free-standing (100) slab of tetragonal (P42/nmc) HfO2 with 8 cation layers, indexed on a 3.6 × 3.6 × 5.2 Å cell, with 1 × (3 O replaced by 2 N) on each face per 37 Å² cell / one-shot HSE06 on r2SCAN+rVV10 orbitals and geometries (remark: this method missed its lab check; it may have no barrier to the lower form; only metastable; the k-mesh can miss a band edge) / ionization energy from the bulk VBM averaged over both surfaces: 7.15 eV